formula & method & N–H distance in the transition state, breaking bond [Å] & magnitude of the imaginary vibrational wavenumber at the saddle point, slab kept rigid [cm⁻¹] & q_ads(TS), net Bader charge [e] & ΔE_ZPE‡ for the forward reaction [eV] \\
\hline
formation of MoO(NH2)Cl3* and H* from MoO(NH3)Cl3* on the Mo/N-terminated β-Mo2N(001) slab & rev-vdW-DF2 & 1.39 & 1182 & -1.32 & -0.17 \\
CH2NH* → CH2N* + H* on Mo(110) & rev-vdW-DF2 & 1.41 & 1211 & -0.93 & -0.14 \\